Computed values

At the DFT (PBEsol) level, KNaCu2S2 (space group Imm2) shows a heat of formation of -0.7 eV atom⁻¹.

According to hybrid DFT (HSE06), Li6AgPdGa4Al6 (space group P-62m) has a heat of formation of -0.3 eV atom⁻¹.

According to DFT (r2SCAN), I substituting for Cl (site 3 of 4) in SrCl4 (space group P-1) (1 in 24) has a ΔE_sub of -0.3 eV.

According to DFT (PBEsol), substitutional Ge on the Sb site in Au2In2SnSb (space group P-4m2) (1-in-4 replacement) has a ΔE_sub of 0.1 eV.

According to DFT (PBEsol), the (11-20) surface of HfNiGe (space group P63mc) (8.1 Å film) has a density of states within about 0.2 eV of the Fermi energy of 0.698 states/eV per atom.

According to DFT (PBEsol), substitutional Ga on the Co site in CoCu6Al (space group Pmmm) (1-in-4 replacement) has a density of states within about 0.4 eV of the Fermi energy of 0.477 states/eV per atom, a spin polarization around the Fermi energy of -10.89 %, a total spin magnetic moment of the cell of 1.369 μ_B and a max. atomic spin moment ms of 1.331 μ_B.

According to hybrid DFT (HSE06), substitutional Sn on the Al site in Ti2Cu3Al (space group P63/mmc) (1-in-6 replacement) has a density of states within about 0.4 eV of the Fermi energy of 0.391 states/eV per atom, a spin polarization around the Fermi energy of -3.22 %, a total spin magnetic moment of the cell of 20.92 μ_B and a max. atomic spin moment ms of 1.394 μ_B.

According to r2SCAN+D3(BJ)-ATM, an isolated sheet of GaBNP (space group C2/m) (2 ML) has an electron affinity of 3.9 eV.

At the DFT (PBEsol) level, TaNi3Al2 (space group P4/mmm) (remark: doubtful: the average over energy may be far from the value at the Fermi level itself, and can even change the other way) shows a density of states within about 0.4 eV of the Fermi energy of 0.656 states/eV per atom.

At the EAM (force field) level, the (11-20) surface of PdAg (space group P-6m2) (5.6 Å film) shows a surface energy σ of 1.4 J m⁻².

According to hybrid DFT (HSE06), a neutral Sc monovacancy in Sc3PtZn3Si2 (space group P31m) (relative to the pure elements, supercell of 27 atoms) (remark: doubtful: it includes the strain energy of another functional's geometry) has a formation energy E_f of 4.0 eV.

According to DFT (PBEsol), the (100) facet of SrRuP (space group P4/nmm) (6.0 Å thick) has a work function of 3.3 eV.